Computed values

Within PET-OMat-S (machine-learned potential), orthorhombic MoFe3 in Cmcm, No. 63 is found to have a formation energy per atom of 0.1 eV per atom. rhombohedral AlSbGa2Se4Te2 in R3m, No. 160 ((1+1) SL) was studied in optPBE-vdW (remark: doubtful: it includes the strain energy of another functional's geometry), where its formation energy per atom equals -0.4 eV per atom. Within SCAN, La2Rh4Si4ON in P4/mmm (1 + 1 superlattice) (remark: doubtful: it includes the strain energy of another functional's geometry) is found to have a formation energy per atom of -1.5 eV per atom. rhombohedral GeZrO3 in R3m, No. 160 was studied in DFT (LDA) (remark: doubtful: it includes the strain energy of another functional's geometry), where its formation energy per atom equals -2.8 eV per atom. Within DFT (LDA), orthorhombic NiPtGe4 in P21212, No. 18 ((2+2) SL) (remark: doubtful: it includes the strain energy of another functional's geometry) is found to have a formation energy per atom of -0.3 eV per atom. Within PET-OMat-S (machine-learned potential), hexagonal AuB2 in P6/mmm, No. 191 is found to have a formation energy per atom of 0.6 eV per atom. tetragonal Rh3Mg2In in P4/mmm, No. 123 was studied in PET-OMat-S (machine-learned potential), where its formation energy per atom equals -0.5 eV per atom. cubic Mg3ZnSe4 in P-43m, No. 215 was studied in PET-MAD-S 1.6 (machine-learned potential), where its formation energy per atom equals -1.3 eV per atom. orthorhombic Ti4MnCr in Cmmm, No. 65 ((1+1) SL) was studied in AM05 (remark: doubtful: it includes the strain energy of another functional's geometry), where its formation energy per atom equals 0.0 eV per atom. Within PET-MAD-S 1.6 (machine-learned potential), theta-TaN in P-6m2 is found to have a formation energy per atom of -1.3 eV per atom. When TaN (phase not stated) is measured, the formation enthalpy is -243.3 kJ/mol (298 K). cubic perovskite barium stannate was studied in RPA@r2SCAN, where its formation energy per atom equals -2.5 eV per atom. Within rVV10, NbMoAs4 in P2/m (1 + 1 superlattice) (remark: doubtful: it includes the strain energy of another functional's geometry) is found to have a formation energy per atom of -0.2 eV per atom. Nb5Pd in P4/mmm was studied in DFT-PBEsol, where its formation energy per atom equals -0.1 eV per atom. Within DFT-PBEsol, cubic Ni3Sb in Pm-3m, No. 221 is found to have a formation energy per atom of -0.2 eV per atom. Measurements on Ni3Sb (δ, Pmmn) find a formation enthalpy of -75.3 kJ/mol. Within MS2, orthorhombic Rb2Pt3Se2S2 in Cmmm, No. 65 ((2+2) SL) (remark: doubtful: it includes the strain energy of another functional's geometry) is found to have a formation energy per atom of -0.7 eV per atom. tetragonal Mn2FeAl in P4/mmm, No. 123 was studied in AM05 (remark: doubtful: it includes the strain energy of another functional's geometry), where its formation energy per atom equals -0.1 eV per atom.